The reaction Mo(CO)6 → Mo(CO)5* + CO on HfO₂ (amorphous, 6.7 surface F per nm²) (in-plane cell area 1.19 nm², pressure of the gas 10 Pa) was studied in transition-state theory on HSE06-D3(BJ)//r2SCAN+rVV10 (remark: r2SCAN+rVV10 missed its lab check on sticking probabilities; one patch of a glass that a learned potential made; the slab has a lower form), where its lg(k_rev/s⁻¹), T = 250 °C equals 8.9 and its base-10 logarithm of the reactive sticking coefficient, 250 °C equals -10.1.
The reaction C3H10NSi* → CH3* + C2H7NSi* at a full inhibitor layer of hexamethyldisilazane (bound by SiMe3(NHSiMe3) → SiC3H10N* + SiC3H9*; 1.3 per nm²) on bare Mo(110) surface (lateral cell area: 1.54 nm²) was studied in transition-state theory on optB88-vdW//r2SCAN+rVV10 (remark: r2SCAN+rVV10 missed its lab check on layers' densities and losses; the products may lie far above their lowest places; with estimated vibrations), where its lg(k_rev/s⁻¹), T = 250 °C equals 0.4.
The reaction O-H* + HfCl4 → O-HfCl3* + HCl at a full inhibitor layer of trimethoxy(propyl)silane (bound by Si(nPr)(OMe)3 + H* → SiC5H13O2* + CH4O; 2.0 per nm²), less one molecule per cell, on amorphous WO₃ with an OH density of 4.1 nm⁻², as a model of native W oxide (in-plane cell area 1.46 nm², pressure of the gas 10 Pa) was studied in transition-state theory on r2SCAN+rVV10 (remark: not checked against measurements; an unconfirmed saddle; one patch of a glass that a learned potential made; other bonds change too; with estimated vibrations), where its lg(k_rev/s⁻¹), T = 250 °C equals 7.2.
Within transition-state theory on r2SCAN+rVV10, the reaction N-H* + Mn(iPr-amd)2 → N-Mn(iPr-amd)* + HiPr-amd (Mn(iPr-amd)2 = bis(N,N'-diisopropylacetamidinato)manganese) on amorphous Si3N4 with 4.3 NH2 and 4.3 NH per nm² (2.33 nm² cell, gas at 10 Pa) (remark: this method missed its lab check on sticking probabilities; a higher saddle may lie on the way; its edge-sharing tetrahedra may be unusually reactive; one patch of a glass that a learned potential made; the slab has a lower form) is found to have a lg(k_rev/s⁻¹), T = 250 °C of 11.9 and a base-10 logarithm of the reactive sticking coefficient, 250 °C of -1.3.
The reaction N-H* + MoF6 → N-MoF5* + HF on θ-TaN(0001), with a full layer of NH in the places of the next N (0.89 nm² cell, gas at 10 Pa) was studied in transition-state theory on rev-vdW-DF2//r2SCAN+rVV10 (remark: this method missed its lab check on sticking probabilities; its electronic state is in doubt), where its lg(k_rev/s⁻¹), T = 250 °C equals 1.2 and its base-10 logarithm of the reactive sticking coefficient, 250 °C equals -6.9.
The reaction C7H5O2* → C7H5O* + O* at a full inhibitor layer of benzoic acid (bound by PhCOOH → C7H5O2* + ½ H2; 5.6 per nm²) on pristine TiN(100) (lateral cell area: 1.78 nm²) was studied in transition-state theory on r2SCAN+rVV10 (remark: this method missed its lab check on layers' densities and losses; the products may lie far above their lowest places; with estimated vibrations), where its lg(k_rev/s⁻¹), T = 250 °C equals 9.5.
The reaction Ru(EtCp)(NC4H4) → C11H12NRu* + H* (by C-H scission; Ru(EtCp)(NC4H4) = (ethylcyclopentadienyl)(pyrrolyl)ruthenium) on bare Co(0001) surface (in-plane cell area 0.84 nm², pressure of the gas 10 Pa) was studied in transition-state theory on rev-vdW-DF2//r2SCAN+rVV10 (remark: this method missed its lab check on sticking probabilities; a higher saddle may lie on the way; crowded by its periodic images), where its lg(k_rev/s⁻¹), T = 250 °C equals 9.1.
The reaction Ru(EtCp)2 → C14H17Ru* + H* (by C-H scission, on the surface's metal atoms; Ru(EtCp)2 = bis(ethylcyclopentadienyl)ruthenium) on bare W₂N(001) isostructural with tetragonal β-Mo₂N (in-plane cell area 1.46 nm², pressure of the gas 10 Pa) was studied in transition-state theory on rev-vdW-DF2//r2SCAN+rVV10 (remark: this method missed its lab check on sticking probabilities; crowded by its periodic images; its electronic state is in doubt; the slab has a lower form), where its lg(k_rev/s⁻¹), T = 250 °C equals 7.0 and its base-10 logarithm of the reactive sticking coefficient, 250 °C equals 0.0.
Within transition-state theory on rev-vdW-DF2//r2SCAN+rVV10, the reaction [C6H6N]* + WF6 → F* + [C6H6N]WF5* at a full inhibitor layer of aniline (bound by aniline → C6H6N* + ½ H2; 2.7 per nm²) on bare W(110) surface (in-plane cell area 1.48 nm², pressure of the gas 10 Pa) (remark: not checked against measurements; from a constrained structure, not a true saddle; with estimated vibrations) is found to have a lg(k_rev/s⁻¹), T = 400 °C of 5.6.
The reaction MoO2Cl2 → MoO2Cl* + Cl* at a full inhibitor layer of (dimethylamino)trimethylsilane (bound by SiMe3(NMe2) + H* → SiC3H9* + C2H7N; 2.8 per nm²) on hydroxylated wurtzite ZnO(0001) (5.6 bridging OH/nm²) (in-plane cell area 1.44 nm², pressure of the gas 10 Pa) was studied in transition-state theory on optB88-vdW//r2SCAN+rVV10 (remark: not checked against measurements; a product has no bond to the surface, and might desorb; a surface atom is drawn up, over an unknown barrier; from a constrained structure, not a true saddle; the polar slab has an unscreened field; the top may be a constrained point on the way into the layer; with estimated vibrations), where its lg(k_rev/s⁻¹), T = 400 °C equals 4.7.
The reaction MoCl5 → MoCl4* + Cl* at a full inhibitor layer of aniline (bound by aniline → C6H6N* + ½ H2; 4.0 per nm²) on Ru(0001) + (2×2)-O_hcp at θ = 1/4 (in-plane cell area 1.76 nm², pressure of the gas 10 Pa) was studied in transition-state theory on r2SCAN+rVV10 (remark: not checked against measurements; each molecule is taken to wait as the bound ion; from a constrained structure, not a true saddle; the top may be a constrained point on the way into the layer; with estimated vibrations), where its lg(k_rev/s⁻¹), T = 400 °C equals 10.0.
The reaction [C6H6N]* + Ru(tmm)(CO)3 → [C6H6N]Ru(tmm)(CO)2* + CO (Ru(tmm)(CO)3 = tricarbonyl(trimethylenemethane)ruthenium) at a full inhibitor layer of aniline (bound by aniline → C6H6N* + H*; 3.6 per nm²), less one molecule per cell, on pristine Si–Co–Si trilayer-terminated CoSi₂(111) (in-plane cell area 1.10 nm², pressure of the gas 10 Pa) was studied in transition-state theory on rev-vdW-DF2//r2SCAN+rVV10 (remark: not checked against measurements; a lower path may exist; from a constrained structure, not a true saddle; with estimated vibrations), where its lg(k_rev/s⁻¹), T = 250 °C equals -4.9 and its base-10 logarithm of the reactive sticking coefficient, 250 °C equals -24.5.